We ran r2SCANh on orthorhombic Hg3BeS2Se2 [No. 42] (ε_biax = -1% in the (001) plane) and found that its calculated min. direct gap is 1.047 eV, its ΔE vs. the undeformed cell is 0.957 meV per atom and its average in-plane normal stress (+ tensile, − compressive) is -0.647 GPa.
We ran r2SCAN+D3(BJ) on rhombohedral Ga5N2As3 [No. 160] (at the lattice parameters of Ga5N2P3) and found that its DOS within ~0.2 eV of EF is 0.052 states/eV per atom.
When orthorhombic BaSi2 (under uniaxial strain of +1.5% in the [001] direction) is calculated with r2SCAN (remark: doubtful), the εs is 17.5.
We ran r2SCAN+D4 on Cu2GaBS4 [I-4] and found that its mean atomic volume is 16.1 Å^3/atom.
When rhombohedral Sn2Pb3S4Se [No. 160] (ε_biax = -1.6% in the (0001) plane) is calculated with PBEsol, the calculated energy gap is 0.00 eV.
When BaMgPd2Zn2 [P-3m1] (+0.5% biaxial strain in the (11-20) plane) is calculated with PBEsol, the DOS within ~0.2 eV of EF is 0.418 states/eV per atom, the ΔE vs. the undeformed cell is 0.280 meV per atom and the average in-plane normal stress (+ tensile, − compressive) is 0.372 GPa.
We ran HSE06 on ilmenite-type LiNbO3 [R-3] (+2% biaxial strain in the (11-20) plane) and found that its calculated energy gap is 5.53 eV. Experiment gives unstrained LiNbO3 (trigonal, R3c) a band gap of 4.0 eV.
We ran PBEsol on hexagonal CuRu5 [No. 189] and found that its electron-phonon resistivity at 300 K is 24.7 micro-ohm cm.
We ran HSE06 on monoclinic Al2RbKS4 [No. 6] and found that its Γ-point frequency of the computational cell's topmost phonon branch is 541.1 1/cm.
We ran PBEsol on orthorhombic Al2S2Se [No. 71] and found that its calculated energy gap is 0.89 eV.
When rhombohedral PdZr2N [No. 166] is calculated with LDA, the mean atomic volume is 15.1 Å^3/atom.
We ran PBEsol on WCo4Al3 [I4/mmm] and found that its formation energy is -0.42 eV per atom.